Calculated properties

Crystal & Symmetry & Case & Method & Remark & Result \\
\hline
(101) surface of α-cristobalite SiO$_{2}$ with 4.9 Q³ silanols/nm² & - & band of the C-C stretch of CH3 bonded to C (mixed with the rock of CH3 bonded to C; the higher in wavenumber of 2 such; 2 modes per cell) at the reacting site after the step O-H* + Hf(OEt)4 → O-Hf(OEt)3* + EtOH, 1.6 nm² cell & r2SCAN+rVV10 & such values missed their lab check in r2SCAN+rVV10; the product may have lower forms & harmonic wavenumber (intensity-weighted mean) 1089 cm-1 \\
monoclinic hafnium dioxide & No. 14 & N–Y complex (N$_{\mathrm{O}}$–Y$_{\mathrm{Hf}}$), charge +3, spin 1/2, on the O site with 3 Hf at a mean 2.08 Å, about C1 symmetry, nucleus: O with 4 Hf at 2.12 to 2.26 Å, 2.53 Å from the atom with the most spin & r2SCAN on HSE06 geometries & in a test radical the isotropic part was over 25% off the all-electron value & isotropic ¹⁷O hyperfine coupling a -10.5 MHz; axial ¹⁷O hyperfine coupling b (A∥ = a + 2b) -3.57 MHz \\
α-aluminium oxide & - & La–Mg complex (La$_{\mathrm{Al}}$–Mg$_{\mathrm{Al}}$), in its lowest form at each charge & HSE06 & not checked against measurements & lowest principal value of the elastic dipole (positive if it expands the crystal) (charge -1, Fermi level at the valence band top) 17.7 eV; middle principal value of the elastic dipole (positive if it expands the crystal) (charge -1, Fermi level at the valence band top) 43.9 eV; highest principal value of the elastic dipole (positive if it expands the crystal) (charge -1, Fermi level at the valence band top) 46.1 eV \\
surface obtained by adding 13.5 F atoms per nm² to pristine Si(100) with tilted dimers in p(2×2) order & - & one impact of a neutral 25 eV Ne atom, incident along the normal, aimed at a point 0.1 Å from the highest Si atom, on a line that passes 1.30 Å from F 0.8 Å above the top and 1.50 Å from F 0.6 Å above the top, slab at 0 K & RPBE on r2SCAN geometries & not checked against measurements; one trajectory, not a mean & lasting energy change (of the relaxed slab and whatever left it, at rest, over the untouched slab and the free projectile) 2.97 eV \\
fluorinated monoclinic ZrO2(001), with 7.5 bridging F per nm² & - & etch step *ZrF2 + *O + HF(g) + H2O(g) → *ZrF2-F + *O-H + H2O(g) (HF splitting its H-F bond over ZrF2 and O, with H2O as the proton's relay), 1.07 nm² cell & HSE06-D3(BJ)//r2SCAN+rVV10 & - & computed gap of the thin slab with its surface states (before the step) 5.55 eV; highest occupied level of the slab (before the step, relative to vacuum) -8.92 eV; lowest unoccupied level of the slab (before the step, relative to vacuum) -3.36 eV; computed gap of the thin slab with its surface states (after the step, with any gaseous product gone) 5.54 eV; highest occupied level of the slab (after the step, with any gaseous product gone, relative to vacuum) -9.00 eV; lowest unoccupied level of the slab (after the step, with any gaseous product gone, relative to vacuum) -3.46 eV \\